Computed values

We ran ωB97X-D3(BJ) on the reactant complex of the gas-phase reaction Si(CH3)3(NHSi(CH3)3) + C6H5OH → Si(CH3)3(OC6H5) + Si(CH3)3(NH2) (singlet; second reactant: a molecular model of a phenolic hydroxyl; surface modeled: an oxidised carbon mask, or a resist) and found that its Si–N distance (bond broken in the reaction) is 1.75 Å, its Si-N Mayer bond order (bond broken by the reaction) is 0.97, its H–O distance (bond broken in the reaction) is 0.98 Å, its H-O Mayer bond order (bond broken by the reaction) is 0.91, its r(Si–O) for the bond made in the reaction is 3.67 Å and its MBO(Si–O) for the bond formed during the reaction is 0.03.
When the reaction C4H10O3P* + H* → C4H10 + HO3P* at a full inhibitor layer of butylphosphonic acid (bound by BuPO3H2 + OH* → PC4H10O3* + H2O; 5.4 per nm²) on amorphous Al2O3 surface bearing 7.2 OH groups per nm² (1.11 nm² cell) is calculated with HSE06-D3(BJ)//r2SCAN+rVV10 (remark: r2SCAN+rVV10 missed its lab check on layers' densities and losses; one patch of a glass that a learned potential made; other bonds change too; the slab has a lower form), the ΔE_rxn (adsorbed products) is -1.18 eV, the reaction energy with products at infinite separation is -1.01 eV and the byproduct desorption energy, E_des is 0.16 eV.
We ran HSE06 on r2SCAN geometries on a Ga atom (neighbours O at 1.81, 1.86, 1.87 and 1.89 Å; nearest metal Ga at 2.89 Å; 4.01 Å from the defect) at an O vacancy (charge +1; the missing O was bonded to 3 Ga; nearest metals Ga at 1.2 Å, Ga at 1.8 Å, Ga at 3.3 Å, Ga at 3.6 Å and Ga at 3.6 Å) in amorphous indium gallium oxide with an atomic In:Ga ratio of 1:5 (remark: a learned potential made the glass; this form is never the stable one in HSE06) and found that its s contribution to the local spin moment in the PAW sphere is 0.020 electrons, its atomic p spin population (PAW sphere) is 0.018 electrons and its d-orbital spin population in the atom's PAW sphere is 0.002 electrons.
We ran r2SCAN+rVV10 on an O vacancy near the interface of amorphous Al2O3 on amorphous SiO2 (0.6 Å into the amorphous Al2O3 from interface 1, total charge 0, reaction: the O vacancy + H2 → 2 H on its cations) (remark: one path at one site in one model; not checked against measurements) and found that its forward activation energy is 0.67 eV, its reverse barrier is 1.81 eV and its energy of reaction (final minus initial state) is -1.14 eV.
We ran optB88-vdW//rev-vdW-DF2 on CH3NHCH2 on the Si-terminated (111) surface of CoSi2 (remark: the same calculation in rev-vdW-DF2 missed its lab check) and found that its reaction energy to form it from the gases CH4, NH3 and H2 is 1.44 eV.
When the reaction OH* + AcOH → OAc* + H2O (AcOH = acetic acid) on amorphous Ta2O5 surface bearing 4.7 OH groups per nm² (1.27 nm² cell, gas at 10 Pa) is calculated with transition-state theory on HSE06-D3(BJ)//r2SCAN+rVV10 (remark: r2SCAN+rVV10 missed its lab check on sticking probabilities; an approximate top, which may be no true saddle; one patch of a glass that a learned potential made; the slab has a lower form; with estimated vibrations), the Ea(from adsorbed state, 250 °C) in the Arrhenius rate law is 0.40 eV, the log10 of the forward rate constant from the adsorbed state (s⁻¹) at 250 °C is 8.6, the base-10 logarithm of the reverse rate coefficient in s⁻¹ at 250 °C is 12.4 and the log10 of the reactive sticking probability at 250 °C is 0.0.
We ran HISS + transition-state theory with r2SCAN prefactors on an O vacancy in amorphous In-Ga oxide (In:Ga = 1:2) (180-atom sample no. 2) (remark: a learned potential made the glass; not checked against measurements; corrected for the glass's own relaxation) and found that its log10 diffusion coefficient (cm²/s) of the defect with charge +2 at T = 100 °C is -25.1, its log10 diffusion coefficient (cm²/s) of the defect with charge +2 at T = 200 °C is -20.0, its log10 diffusion coefficient (cm²/s) of the defect with charge +2 at T = 300 °C is -16.8 and its log10 diffusion coefficient (cm²/s) of the defect with charge +2 at T = 400 °C is -14.4.
We ran PBE0-D3(BJ) on the gas-phase reaction BH2(OtBu) → BH2(OH) + Me2C=CH2 and found that its magnitude of the imaginary frequency at the transition state is 1166 1/cm, its C···H separation in the TS structure for the bond undergoing scission is 1.252 Å, its O···C separation in the TS structure for the bond undergoing scission is 2.226 Å and its O···H separation in the TS structure for the nascent bond is 1.412 Å.
We ran B2GP-PLYP-D3(BJ)//ωB97X-D3(BJ) on the gas-phase dissociative ionization e⁻ + Ni(OH)(Me-amd) → Ni(OH) + Me-amd⁺ (rearranged) + 2 e⁻ (Me-amd: N,N'-dimethylacetamidinato) (remark: not checked against measurements; spin-contaminated; an electronic state is unsure) and found that its minimum energy thermochemically required for the reaction at 0 K is 12.29 eV.
We ran r2SCAN+rVV10 on rescaled r2SCAN geometries on the V_Si–H complex in iridium monosilicide (Pnma) (H next to 2 Ir) (remark: not checked against measurements) and found that its vacancy trapping energy of interstitial hydrogen neglecting zero-point energy (positive when trapping is favorable) is 1.21 eV and its trapping energy of interstitial hydrogen at the vacancy (positive if trapping is favourable, including r2SCAN zero-point energy) is 1.16 eV.
We ran HSE06 (relaxed in HSE06) on H interstitial in amorphous In-Ga-Zn-O (In:Ga:Zn = 2:1:1) (mean over samples) (remark: a learned potential made the glass; not checked against measurements; the RPA puts such levels lower in energy; some of its traps are shallow in r2SCAN, and may ionise in a larger cell) and found that its thermodynamic (+1/-1) level measured downwards from the conduction band minimum, with the site optimized separately for each charge state is -0.63 eV.
We ran one-shot HSE06 on r2SCAN+rVV10 orbitals and geometries on a free-standing (110) slab of tetragonal (P42/nmc) HfO2 with 6 cation layers (indexed on a 3.6 × 3.6 × 5.2 Å cell, in-plane lattice relaxed, with areas as cut, bare, held to its symmetry) (remark: this method missed its lab check; keeps its phase only while its symmetry is held; the k-mesh can miss a band edge) and found that its depth of the bulk valence band maximum below the average of the two surface vacuum levels is 9.11 eV.